Computed values

r2SCAN+D4 predicts that 4H-carborundum (started as P63mc) has an energy difference ΔE with respect to the R3m phase of -0.53 meV per atom.